With hybrid DFT (HSE06), we obtain for the neutral Te self-interstitial (Te_{i}) in KTlTe5 (Cm) (28-atom cell) (remark: doubtful) an electronic density of states near the Fermi level (within about 0.4 eV) of 0.154 states/eV per atom.
With DFT (r2SCAN), we obtain for TiPt4Se8Te2 (P3m1) an electronic density of states near the Fermi level (within about 0.4 eV) of 0.301 states/eV per atom, a degree of spin polarisation around EF of 8.81 % and a highest spin moment of any atom of 0.110 μ_B.
With r²SCAN+SOC, we obtain for a neutral Cu-site vacancy (VCu) in Heusler HfCu2Al (32-atom cell) an electronic density of states near the Fermi level (within about 0.4 eV) of 0.279 states/eV per atom.
Calculations on Mo on the Ti site (MoTi) in Ti3IrPdIn3 (P-6) (1 in 9) with DFT (r2SCAN) yield an electronic density of states near the Fermi level (within about 0.4 eV) of 0.642 states/eV per atom.
Calculations on Sn substituting for Al (next to 8 Al, 2 Cu and 2 Ti) in TiAgCuAl9 (P4mm) (1 in 36) with TM yield an electronic density of states near the Fermi level (within about 0.4 eV) of 0.380 states/eV per atom.
Calculations on ordered Sn0.5Ge2.5C (P1) with DFT-PBEsol yield an electronic density of states near the Fermi level (within about 0.4 eV) of 0.076 states/eV per atom.
Calculations on Si on the Pt site (SiPt) in Pt3Al (Pm-3m) (4.17% Si) with DFT-PBEsol yield an electronic density of states near the Fermi level (within about 0.4 eV) of 0.403 states/eV per atom.
With DFT (r2SCAN), we obtain for YPd2Si (Pnma) an electronic density of states near the Fermi level (within about 0.4 eV) of 0.380 states/eV per atom.
With HISS, we obtain for Y on the W site (YW) in ω-WB2 (25% Y) an electronic density of states near the Fermi level (within about 0.4 eV) of 0.205 states/eV per atom.
Calculations on a neutral Ti-site vacancy (VTi) (site 2 of 2) in WTi3Mo2C6 (C2/m) (36-atom cell) with DFT-PBEsol yield an electronic density of states near the Fermi level (within about 0.4 eV) of 0.323 states/eV per atom.
Calculations on Bi on the Sn site (BiSn) in PdNiCuSn (I-4m2) (1 in 8) with vdW-DF3-opt2 yield an electronic density of states near the Fermi level (within about 0.4 eV) of 0.476 states/eV per atom.
With MS-B86bl, we obtain for Cl on the O site (ClO) in PuOF (P4/nmm) (1 in 8) (remark: doubtful) an electronic density of states near the Fermi level (within about 0.4 eV) of 1.422 states/eV per atom and a degree of spin polarisation around EF of 100 %.
Calculations on Pb on the Mg site (PbMg) in SrMg2Rh2 (I4/mmm) (1 in 10) with DFT-PBEsol yield an electronic density of states near the Fermi level (within about 0.4 eV) of 0.435 states/eV per atom.
With GAM, we obtain for Ba3Sc2HfO9 (P-3m1) an electronic density of states near the Fermi level (within about 0.4 eV) of 0.850 states/eV per atom.
Calculations on S on the Se site (SSe) in Ba4BiSe2 (I4_1/amd) (1 in 8) with DFT (r2SCAN) yield an electronic density of states near the Fermi level (within about 0.4 eV) of 0.646 states/eV per atom.
With rMS-RPBEl, we obtain for a neutral Au-site vacancy (VAu) in ZrAuAl2 (P4/mmm) (32-atom cell) an electronic density of states near the Fermi level (within about 0.4 eV) of 0.446 states/eV per atom.